Crystal  Symmetry  Case  Theory  Remark  Result
hydrogenated amorphous silicon carbide (SiC:H) with 42% H (modelled as Si40C44H60)  -  one Cl2 molecule, at one cell's lowest site, centred 2.67 Å from the nearest atom of the undisturbed glass, closest contact Cl to H 2.07 Å  rev-vdW-DF2 on r2SCAN+rVV10 geometries  not checked against measurements; the glass is a bond-switching model; for the intact gas, which may also react with the glass  energy of solution from the gas phase (negative if energetically favourable) -0.52 eV
an isolated pair of neutral F and Au atoms  -  lowest electronic state found, the interaction energy over the bare nuclei's repulsion  scalar-relativistic r2SCAN  not checked against measurements  interatomic screening function at 0.25 Å separation 0.167; interatomic screening function at 0.3 Å separation 0.129; interatomic screening function at 0.35 Å separation 0.101; interatomic screening function at 0.4 Å separation 0.0802; interatomic screening function at 0.45 Å separation 0.0647; interatomic screening function at 0.5 Å separation 0.0524
(0001) surface of β-Si₃N₄ terminated by NH₂ (6.0 nm⁻²) and NH (6.0 nm⁻²)  -  etch step (*N)2SiF2 + COF2(g) → (*N)SiF3 + *N(COF) (COF2 breaking the Si-N back bond; once the site has reacted with 1 HF; the site also has a dative bond to *NH2), lateral cell size: 1.50 nm²  rev-vdW-DF2//r2SCAN+rVV10  r2SCAN+rVV10 missed its lab check on barriers  ΔE‡ relative to the adsorbed reactants 1.14 eV; ΔE‡ measured from the separated reactants 0.74 eV; reverse activation barrier 0.69 eV
Ni₂Si  Pnma  migration of the carbon interstitial, along [100], the slowest diffusion direction  r2SCAN+rVV10 + harmonic transition-state theory on rescaled r2SCAN geometries and vibrations  not checked against measurements  log₁₀ D (D in m²/s) at 100 °C -25.6; log₁₀ D (D in m²/s) at 400 °C -16.7; log₁₀ D (D in m²/s) at 800 °C -12.6; activation energy for diffusion from the Arrhenius slope at 400 °C 1.47 eV; log10 D_0 (D_0 in m²/s, T = 400 °C) -5.7
gas-phase reaction Sb(vinyl)3 → SbH(vinyl)2 + C2H2  -  -  transition-state theory on CCSD(T)//PBE0-D3(BJ)  not checked against measurements  log10(k∞/s⁻¹) at 200 °C -19.3; log10(k∞/s⁻¹) at 300 °C -13.4; log10(k∞/s⁻¹) at 400 °C -9.3
an O vacancy with added 2 F near the interface of amorphous Al2O3 on bixbyite In2O3(001)  -  4.7 Å into the bixbyite In2O3 from interface 1  HSE  one site in one model; not checked against measurements  energy required to remove 2 F as free atoms, with the charge staying at 0 9.17 eV; binding energy (positive if bound) relative to 2 free F atoms (Fermi level at the VBM of bixbyite In2O3) 3.86 eV; binding energy (positive if bound) relative to 2 free F atoms (Fermi level at mid-gap of bixbyite In2O3) 6.46 eV; binding energy (positive if bound) relative to 2 free F atoms (Fermi level at the CBM of bixbyite In2O3) 9.06 eV
Pca2₁ Hf₀.₅Zr₀.₅O₂ with 6.25% La on cation sites and 3.12% F on anion sites  -  zero pressure, single Hf₁₅Zr₁₅La₂O₆₂F₂ SQS realization, uniform (no nucleation or domain walls) switching through the tetragonal phase  LDA  the same calculation in r2SCAN+rVV10 missed its lab check; real films switch at far lower fields  intrinsic coercive field for forward switching, from the steepest slope of the energy path 11.3 MV/cm; intrinsic E_c from the steepest slope of the path (backward) 10.0 MV/cm
gas-phase dissociative ionization e⁻ + MeOH → OCH3⁺ (rearranged) + H + 2 e⁻  -  parent molecule: methanol  CCSD(T)//ωB97X-D3(BJ)  -  thermochemical reaction threshold ΔE(0 K) 11.58 eV
Σ9 (114)[1-10] symmetric tilt grain boundary in bcc Mo  -  -  r2SCAN + Landauer transport  this method missed its lab check  RA 0.891 fΩ m²; average electron reflection coefficient 52.3 %; G/A (Landauer) 0.5869 ×10¹⁵ S/m²
beryllium- and hafnium-codoped wurtzite GaN, with 25% and 25% of cation sites occupied, respectively  -  zero external stress, random alloy modelled by one Ga₂₄Be₁₂Hf₁₂N₄₈ SQS  LDA  not checked against measurements  electromechanical coupling coefficient k_t² 6.1 %
reaction of H₂O with Zr(OH)₃(OZrF₃) in water to give ZrF₃(OH) and Zr(OH)₄  -  1 M undissociated species in pure water, implicit solvent only  r2SCAN-D4/SMD//B3LYP-D4  checked against only a few measurements  ΔG_rxn at 25 °C 10.7 kJ/mol
MeSH adsorbed on fluorinated monoclinic HfO2(-111), with 18.3 F per nm²  -  molecularly adsorbed at 0.76 per nm²  r2SCAN+rVV10  the surface is metastable, as it has a lower form; a bond of the surface opens  Bader charge on the adsorbate (net, positive for electron loss) 0.15 e; adsorbate-induced shift of the vacuum level -0.50 eV